{"compound": "Sc3InO6", "space_group": "No. 146", "method": "DFT-PBEsol", "onset of strong absorption (10 per μm) [eV]": 4.435, "reflectance at 589 nm [%]": 15.30, "refractive index at 589 nm": 2.285, "extinction coefficient at 589 nm": 0.000, "refractive index at 193 nm": 2.242, "extinction coefficient at 193 nm": 1.378}
{"compound": "Mg3Zn3Se5Te", "space_group": "No. 156", "system": "on the lattice of Cd3Zn3Se5Te", "method": "DFT-r2SCAN", "onset of strong absorption (10 per μm) [eV]": 3.308, "reflectance at 589 nm [%]": 20.05, "refractive index at 589 nm": 2.620, "extinction coefficient at 589 nm": 0.042, "refractive index at 193 nm": 2.130, "extinction coefficient at 193 nm": 1.687}
{"compound": "Cu2CdSiSe4", "space_group": "No. 121", "system": "on the lattice of Cu2CdGeSe4", "method": "DFT-HSE06", "onset of strong absorption (10 per μm) [eV]": 2.621, "reflectance at 589 nm [%]": 24.85, "refractive index at 589 nm": 2.966, "extinction coefficient at 589 nm": 0.241, "refractive index at 193 nm": 2.282, "extinction coefficient at 193 nm": 1.733}
{"compound": "MgInF5", "space_group": "No. 71", "method": "MS0", "onset of strong absorption (10 per μm) [eV]": 5.757, "reflectance at 589 nm [%]": 3.272, "refractive index at 589 nm": 1.442, "extinction coefficient at 589 nm": 0.000, "refractive index at 193 nm": 1.519, "extinction coefficient at 193 nm": 0.241}